When a single Mn adatom on W(110) under 1.5% of biaxial tension is calculated with r2SCAN+rVV10, the distance to the nearest W atom (at its lowest site) is 2.60 Å, the height above the clean surface's outermost atom (at its lowest site) is 2.02 Å, the Bader charge (at its lowest site) is 0.28 e and the magnitude of its Hirshfeld spin moment (at its lowest site) is 4.29 μB.
When a single Al adatom at a B-type step on Al(111) with 50% W in the edge row, at every other site is calculated with r2SCAN+rVV10 (remark: the added element's arrangement is assumed), the distance to the nearest W atom (at the step's foot) is 2.58 Å and the magnitude of its Hirshfeld spin moment (at the step's foot) is 0.00 μB.
When a single zinc adatom on the clean (001) face of tetragonal W$_{2}$N isostructural with β-Mo$_{2}$N is calculated with rev-vdW-DF2 (remark: the surface is metastable, as it has a lower form), the distance to the nearest W atom (at the easiest hop's saddle) is 2.63 Å, the height above the clean surface's outermost atom (at the easiest hop's saddle) is 2.36 Å, the Bader charge (at the easiest hop's saddle) is 0.04 e and the magnitude of its Hirshfeld spin moment (at the easiest hop's saddle) is 0.00 μB.